First-principles data

## amorphous In-Ga oxide (In:Ga = 1:2), O atom (neighbours Ga at 1.82 Å (which has 5 O), Ga at 1.85 Å (4 O), In at 2.09 Å (6 O); 3.66 Å from the defect) at interstitial H (charge -1; as H on metal; nearest metals Ga at 1.5 Å, Ga at 1.9 Å, Ga at 2.8 Å, In at 3.0 Å and Ga at 3.1 Å)
LAK on r2SCAN geometries results
remark: such values missed their lab check; a learned potential made the glass; usually not the lowest form at this charge
NQCC C_Q for ¹⁷O: 4.38 MHz
EFG asymmetry parameter η: 0.41